cesium strontium manganese chloride (CsSrMn<sub>2</sub>Cl<sub>8</sub>) (space group P-3, no. 147) | r²SCAN+U+rVV10 | abs(C<sub>Q</sub>) for Sr 17.6 MHz | highest pure quadrupole resonance frequency of strontium 2.93 MHz | Mn-site V<sub>zz</sub> 4.25 ×10²¹ V/m² | EFG asymmetry parameter η at the Mn site 0.00 | abs(C<sub>Q</sub>) for Mn 33.9 MHz | highest pure quadrupole resonance frequency of manganese 10.2 MHz
BaMg2CoGa (space group P4/mmm) | r2SCAN | theoretical E<sub>gap</sub> 0.00 eV